Simulation summary

* AcAl4 (I4/mmm): r²SCAN ΔH_f -0.35 eV per atom